Computed values

* ScPtCu₂ (I4/mmm): r2SCAN field gradient Vzz (Sc) 2.21 ×10²¹ V/m², field gradient's asymmetry (Sc) 0.00, quadrupole coupling size (Sc) 11.8 MHz, highest NQR line (Sc) 2.52 MHz, field gradient Vzz (Cu) -1.34 ×10²¹ V/m², field gradient's asymmetry (Cu) 0.00
* Y₂Ti₃Si₄ (P2₁/c): r2SCAN field gradient Vzz (Y) 4.16 ×10²¹ V/m², field gradient's asymmetry (Y) 0.41